Computed values

Q: What does r2SCAN-D4/SMD//B3LYP-D4 give for aqueous-phase scission of the hafnium–oxygen bond in Hf(OH)₃-OHf(OH)₃ (a molecular model for HfO₂) by the OH⁻ ion (hydrolysis reaction, 4 additional explicit waters, etchant concentration 1 mol/L) (remark: this method missed its lab check; the metal has fewer neighbors than in many solids, so may react far more easily than its film; the metal may hold too few waters; ωB97M-V's barriers on metals are below measured ones; forms with a further bridge, which can be much lower, were left out)?
A: The maximum Gibbs energy rise from the reactants or any minimum to a later transition state at 25 °C is 45.3 kJ mol⁻¹ and the log₁₀(k_TST/s⁻¹) per bond (25 °C, [etchant] = 1 M) is 4.9.

Q: What does r²SCAN give for a freestanding 0.65 nm thick membrane with (112̄0) surface orientation, made of hexagonal MoP (P6̄m2, No. 187) (4 ML, T = 300 K, I ∥ [0001], atomic-sphere projection)?
A: The relative contribution of atomic layer 1 from the top (molybdenum and phosphorus) to the ballistic conductance is 33.5 % and the relative contribution of atomic layer 2 from the top (molybdenum and phosphorus) to the ballistic conductance is 16.5 %.